VPt14Zn (space group P4/mmm), neutral O interstitial, 32-atom cell, from the pure elements; GGA-PBEsol; formation energy E_f 2.18 eV